DFT results

[DFT-HSE06] Y4GeBiTe2 [P2/m]: volume per atom = 29 A^3/atom
[HISS] Cr [Im-3m, cubic], point defect Sb_Cr, 1 in 32: DOS within ~0.4 eV of EF = 0.346 states/eV per atom
[r2SCAN+SOC] Pd2La2Ca [P4/mbm, tetragonal]: DOS within ~0.4 eV of EF = 0.846 states/eV per atom
[r2SCAN-L] Pd4YP2 [C2/m, monoclinic], point defect Ag_Pd (site 2 of 2), 1 in 16: DOS within ~0.4 eV of EF = 0.396 states/eV per atom
[DFT-r2SCAN] Al2Ga3InAs6 [P1, triclinic]: a-axis lattice constant = 4.058 Å, lattice constant b = 7.040 Å, c-axis lattice parameter = 10.75 Å
[HISS] Cu2Sn3 [R-3c]: calculated bandgap energy = 0.0 eV
[DFT-PBEsol] NiYMg2 [Cmcm, orthorhombic]: bulk elastic modulus = 62 GPa
[DFT-HSE06] ordered Mg0.5Cd0.5Te (100) [Pmn2_1, orthorhombic], 11.4 Å film: ionization potential = 6.1 eV
[DFT-HSE06] Ag3AuPt2 [P-3m1, trigonal] (remark: doubtful: it includes the strain energy of another functional's geometry): formation energy = -0.1 eV per atom
[PET-OMat-S (machine-learned potential)] IrTi2Si2 [C2/m, monoclinic], point defect Mn_Ir, 1 in 6: substitution energy = 0.9 eV
[DFT-PBEsol] ordered Sr2ZnSb1.5P0.5 [Cm, monoclinic]: volume per atom = 29 A^3/atom
[DFT-r2SCAN] clinopyroxene CaZnGe2O6 [C2/c], (001) surface, 7.9 Å film: electron affinity = 3.4 eV
[MACE-MPA-0 (machine-learned potential)] ordered Sn0.375Si0.625 [P-4m2, tetragonal], point defect Ga_Sn (site 2 of 2), 1 in 12: substitution energy = -0.1 eV
[DFT-HSE06] AuPd3 [I4/mmm, tetragonal], point defect Au_Pd^0 (site 1 of 2), 32-atom cell: DOS within ~0.4 eV of EF = 0.948 states/eV per atom
[HSE12+SOC] Ag4Zr, (001)-oriented film, about 14 Å thick ({110} on the underlying cubic axes), with Au for the outermost Ag: DOS within ~0.2 eV of EF = 0.364 states/eV per atom
[DFT (LDA)] In8RhCa2 [P4/mmm, tetragonal], point defect V_Ca^0, 33-atom cell: DOS within ~0.4 eV of EF = 0.436 states/eV per atom